| Compound | Space group | Functional | Formation energy [eV per atom] |
|---|---|---|---|
| CaLaW₂O₇ | C2/c, no. 15 | r²SCAN+U | -2.82 |
| shandite Ni$_3$Pb$_2$S$_2$ | - | r2SCAN | -0.38 |
| Y3NiHfN5 | C2/m | r2SCAN | -1.58 |
| Be$_2$Al$_4$GeSiN$_8$ | P1, #1 | r2SCAN | -1.33 |
| LaTh$_2$ | P$\bar{3}$m1, #164 | r²SCAN+rVV10 | 0.03 |
| Cu$_2$OsRe$_3$S$_8$ | I$\bar{4}$2m, #121 | r2SCAN | -0.41 |
| TiP$_2$Se$_6$ | Fdd2, #43 | r²SCANh | -0.55 |
| OsSb$_2$O$_7$ | C2/c, #15 | r²SCAN+rVV10 | -1.38 |